Computed values

[r2SCAN + Landauer transport] Mn substituting for Al at the Σ3 (112)[1-10] symmetric tilt grain boundary in CsCl-type RuAl, 4.59 solute atoms per nm² (remark: this method missed its lab check on pure metals' clean boundaries; what a magnetic solute adds depends strongly on the functional; may not be converged): specific resistance for spin-up electrons = 2.04 fΩ m², spin-down areal resistance = 1.94 fΩ m²
[PBEsol + Landauer transport] Mo-decorated Σ5 (310)[001] symmetric tilt GB in face-centred cubic Cu, substituting for Cu, 4.95 solute atoms per nm² (remark: the same calculation in r2SCAN missed its lab check on pure metals' clean boundaries; what a magnetic solute adds depends strongly on the functional; the functionals differ on the solute's moment; may not be converged; its magnetic state is unsure): specific resistance for spin-up electrons = 1.79 fΩ m², spin-down areal resistance = 1.79 fΩ m²
[PBEsol + Landauer transport] Mn at the Σ5 (210)[001] symmetric tilt grain boundary in fcc Rh, substituting for Rh, 1.24 solute atoms per nm² (remark: the same calculation in r2SCAN missed its lab check on pure metals' clean boundaries; what a magnetic solute adds depends strongly on the functional; may not be converged): specific resistance for spin-up electrons = 0.693 fΩ m², spin-down areal resistance = 0.735 fΩ m²
[r2SCAN + Landauer transport] Mn at the (11-21)[1-100] symmetric tilt grain boundary in hcp Ru, substituting for Ru, 1.19 solute atoms per nm² (remark: this method missed its lab check on pure metals' clean boundaries; the functionals differ widely on the added resistance; what a magnetic solute adds depends strongly on the functional; may not be converged): specific resistance for spin-up electrons = 0.882 fΩ m², spin-down areal resistance = 0.910 fΩ m²
[r2SCAN + Landauer transport] C11b MoSi2(110)/F/C11b MoSi2(110) junction with 2.8 F atoms/nm², listed from the bottom up, close-packed rows parallel (remark: this method missed its lab check on sharp joins of pure metals; an idealized interface; sensitive to the cell, as the crystal has few channels): specific resistance for spin-up electrons = 88.4 fΩ m², spin-down areal resistance = 219 fΩ m²
[LDA + Landauer transport] Co substituting for Al at the (211) twin boundary in θ-CuAl2, 2.71 solute atoms per nm² (remark: the same calculation in r2SCAN missed its lab check on pure metals' clean boundaries; may include another fault beside the boundary; what a magnetic solute adds depends strongly on the functional; the functionals differ on the solute's moment; may not be converged; its magnetic state is unsure): specific resistance for spin-up electrons = 2.58 fΩ m², spin-down areal resistance = 2.58 fΩ m²
[LDA + Landauer transport] substitutional Co on Al sites at the Σ3 (112)[1-10] STGB in CsCl-structured NiAl, 2.49 solute atoms per nm² (remark: the same calculation in r2SCAN missed its lab check on pure metals' clean boundaries; the functionals differ widely on the added resistance; what a magnetic solute adds depends strongly on the functional; may not be converged): specific resistance for spin-up electrons = 0.739 fΩ m², spin-down areal resistance = 1.10 fΩ m²
[PBEsol + Landauer transport] the bcc Mo(110) / 9 atomic planes of O-terminated monoclinic MoO2(010) / hcp Ru(0001) junction, listed from the bottom up, matched at 23:6:27 surface cells, strained by up to 4%, each crystal's close-packed rows turned from the last one's by 5° then 24° (remark: the same calculation in r2SCAN missed its lab check on sharp joins of pure metals; an idealized interface; a layer is distorted or partly rebuilt; its magnetic state is unsure; a lower structure may exist): specific resistance for spin-up electrons = 6.73 fΩ m², spin-down areal resistance = 6.73 fΩ m²
[r2SCAN + Landauer transport] fcc Cu(111) / D022 Al3V(112) junction, listed from the bottom up, matched at 19:4 surface cells, strained by up to 2%, each crystal's close-packed rows turned from the last one's by 23° (remark: this method missed its lab check on sharp joins of pure metals; an idealized interface; sensitive to the cell, as the crystal has few channels): specific resistance for spin-up electrons = 35.7 fΩ m², spin-down areal resistance = 36.4 fΩ m²
[r2SCAN + Landauer transport] hcp-Ti(0001)/bcc-Mo(110) interface, the lowest in energy of 3 small samples, listed from the bottom up, matched at 14:15 surface cells, strained by up to 0.7%, close-packed rows parallel, with about 50% of the atoms exchanged at random between the two interfacial planes (remark: this method missed its lab check on sharp joins of pure metals; the mixing is imposed, and needn't be stable; may not be converged): specific resistance for spin-up electrons = 4.64 fΩ m², spin-down areal resistance = 4.81 fΩ m²
[PBEsol + Landauer transport] Σ19 (331)[1-10] symmetric tilt grain boundary in rock-salt TiN (remark: the same calculation in r2SCAN missed its lab check on pure metals' clean boundaries; its magnetic state is unsure): specific resistance for spin-up electrons = 1.82 fΩ m², spin-down areal resistance = 1.82 fΩ m²
[LDA + Landauer transport] (31-41) twin-matrix interface in HCP titanium (remark: the same calculation in r2SCAN missed its lab check; may depend on the cell's size; its magnetic state is unsure): specific resistance for spin-up electrons = 5.23 fΩ m², spin-down areal resistance = 5.23 fΩ m²
[r2SCAN + Landauer transport] Mo/O/Mo sandwich with bcc (001) leads and an O coverage of 28.5 atoms/nm², listed from the bottom up, close-packed rows parallel (remark: this method missed its lab check on sharp joins of pure metals; an idealized interface; a lower structure may exist): specific resistance for spin-up electrons = 22.4 fΩ m², spin-down areal resistance = 20.2 fΩ m²
[LDA + Landauer transport] Co at the Σ11 (113)[1-10] symmetric tilt grain boundary in fcc Ir, substituting for Ir, 2.72 solute atoms per nm² (remark: the same calculation in r2SCAN missed its lab check on pure metals' clean boundaries; the functionals differ widely on the added resistance; what a magnetic solute adds depends strongly on the functional; may not be converged): specific resistance for spin-up electrons = 0.679 fΩ m², spin-down areal resistance = 0.584 fΩ m²
[r2SCAN + Landauer transport] hcp Ti(0001) / Al-terminated θ-CuAl2(110) junction, listed from the bottom up, matched at 3:1 surface cells, strained by up to 3%, close-packed rows parallel (remark: this method missed its lab check on sharp joins of pure metals; an idealized interface; may not be converged): specific resistance for spin-up electrons = 18.2 fΩ m², spin-down areal resistance = 14.2 fΩ m²
[LDA + Landauer transport] Ti substituting for Al at the Σ5 (210)[001] symmetric tilt grain boundary in L12 Al3Sc, 0.89 solute atoms per nm² (remark: the same calculation in r2SCAN missed its lab check on pure metals' clean boundaries; what a magnetic solute adds depends strongly on the functional; the functionals differ on the solute's moment; may not be converged; its magnetic state is unsure): specific resistance for spin-up electrons = 3.94 fΩ m², spin-down areal resistance = 3.94 fΩ m²
[PBEsol + Landauer transport] Σ13 (320)[001] symmetric tilt grain boundary in fluorite CoSi2 (remark: the same calculation in r2SCAN missed its lab check on pure metals' clean boundaries; a lower structure may exist; may depend on the cell's size; its magnetic state is unsure): specific resistance for spin-up electrons = 4.14 fΩ m², spin-down areal resistance = 4.14 fΩ m²